First-principles data

Crystal; Case; Method; Remark; Result
C₂H₆* dissociation to C₂H₅* + H* at the (101̄5) surface of ruthenium; -; rev-vdW-DF2; -; "TS C···H distance (bond cleavage) 1.52 Å; magnitude of the imaginary vibrational wavenumber at the saddle point, slab kept rigid 892 cm^-1; Q_ads^TS (Bader, net) -0.11 e; ZPE difference between transition state and initial state -0.17 eV"
CHCHCHCHCCC* + O* → CCHCHCHCCC* + OH* step on the (110) surface of Mo; -; rev-vdW-DF2; -; "TS C···H distance (bond cleavage) 1.57 Å; length of the forming H-O bond in the transition state 1.20 Å; magnitude of the imaginary vibrational wavenumber at the saddle point, slab kept rigid 1324 cm^-1; Q_ads^TS (Bader, net) -3.35 e; ZPE difference between transition state and initial state -0.09 eV"
reaction Cu(cod)* + O* → Cu(cyclo[CH2CH2CHCHCH2CHCHCH])* + OH* on Cu(111); cod: 1,5-cyclooctadiene; rev-vdW-DF2; -; "TS C···H distance (bond cleavage) 1.44 Å; length of the forming H-O bond in the transition state 1.19 Å; magnitude of the imaginary vibrational wavenumber at the saddle point, slab kept rigid 1273 cm^-1; Q_ads^TS (Bader, net) -0.50 e; ZPE difference between transition state and initial state -0.18 eV"
the reaction CH2C(CH)O* + O* → CH2C(C)O* + OH* on Rh(111); -; rev-vdW-DF2; -; "TS C···H distance (bond cleavage) 1.42 Å; length of the forming H-O bond in the transition state 1.26 Å; magnitude of the imaginary vibrational wavenumber at the saddle point, slab kept rigid 1685 cm^-1; Q_ads^TS (Bader, net) -1.20 e; ZPE difference between transition state and initial state -0.15 eV"
dissociation of adsorbed hfac into CF₃C(O)CC(CF₃)O* and H* on Ir(111); hfac: hexafluoroacetylacetonate; rev-vdW-DF2; -; "TS C···H distance (bond cleavage) 1.54 Å; magnitude of the imaginary vibrational wavenumber at the saddle point, slab kept rigid 864 cm^-1; Q_ads^TS (Bader, net) -1.08 e; ZPE difference between transition state and initial state -0.17 eV"
CH₂C(CH)O* dissociation to CH₂C(C)O* + H* at the (111) surface of platinum; -; rev-vdW-DF2; -; "TS C···H distance (bond cleavage) 1.48 Å; magnitude of the imaginary vibrational wavenumber at the saddle point, slab kept rigid 686 cm^-1; Q_ads^TS (Bader, net) -0.20 e; ZPE difference between transition state and initial state -0.15 eV"
reaction Mo((CH3)3CN)2(N(CH3)2)2* → Mo((CH3)3CN)2(CH3NCH2)(N(CH3)2)* + H* on Si-terminated hexagonal MoSi2(10-11); -; rev-vdW-DF2; further bonds break past the saddle; "TS C···H distance (bond cleavage) 1.57 Å; magnitude of the imaginary vibrational wavenumber at the saddle point, slab kept rigid 718 cm^-1; Q_ads^TS (Bader, net) -1.96 e; ZPE difference between transition state and initial state -0.22 eV"
reaction Ti(C2H5)CpCl2* → Ti(C2H4)CpCl2* + H* on Al-terminated γ-TiAl(110); -; rev-vdW-DF2; "the barrier may be too low, as DFT didn't follow the whole path; the barrier may be far too high, as the path may not begin at the reactant's lowest pose"; "TS C···H distance (bond cleavage) 1.75 Å; magnitude of the imaginary vibrational wavenumber at the saddle point, slab kept rigid 733 cm^-1; Q_ads^TS (Bader, net) -1.08 e; ZPE difference between transition state and initial state -0.07 eV"
CH₃CCH₂* dissociation to CH₂CCH₂* + H* at the (0001) surface of cobalt; -; rev-vdW-DF2; -; "TS C···H distance (bond cleavage) 1.57 Å; magnitude of the imaginary vibrational wavenumber at the saddle point, slab kept rigid 961 cm^-1; Q_ads^TS (Bader, net) -0.61 e; ZPE difference between transition state and initial state -0.14 eV"